{"compound": "Ta2NbSi6", "space_group": "C222", "method": "r2SCAN", "E_f [eV/atom]": -0.49}
{"compound": "Ac₂Pu₂O₇", "space_group": "Fd3̄m, cubic", "method": "r2SCAN", "E_f [eV/atom]": -3.61}
{"compound": "Y₃RhIn₂Al₃", "space_group": "P6̄2m, hexagonal", "method": "r2SCAN", "E_f [eV/atom]": -0.74}
{"compound": "SrFe₂(PO₄)₂·2H₂O", "space_group": "C2/m, monoclinic", "method": "r²SCAN+U", "E_f [eV/atom]": -2.06}
{"compound": "Rb₃ZnBr₅", "space_group": "Pnma, orthorhombic", "method": "r²SCAN+rVV10", "E_f [eV/atom]": -1.71}
{"compound": "Ta2NbMoS8", "space_group": "Pmm2", "method": "r²SCAN+rVV10", "E_f [eV/atom]": -1.15}
{"compound": "Sr₂HfSe₄", "space_group": "Pbam, orthorhombic", "method": "r²SCAN+rVV10", "E_f [eV/atom]": -1.99}
{"compound": "NiRhTe6", "space_group": "R-3", "method": "r2SCAN", "E_f [eV/atom]": -0.16}
{"compound": "DyRuGa₃", "space_group": "Pm3̄m, cubic", "method": "r2SCAN", "E_f [eV/atom]": -0.64}
{"compound": "RhPd₆Pt₅", "space_group": "Immm, orthorhombic", "method": "r2SCAN", "E_f [eV/atom]": -0.01}
{"compound": "Ba₂CdRuO₆", "space_group": "C2/m, monoclinic", "method": "r2SCAN", "E_f [eV/atom]": -1.99}
{"compound": "La₂RhZn₁₆", "space_group": "R3m, rhombohedral", "method": "r2SCAN", "E_f [eV/atom]": -0.33}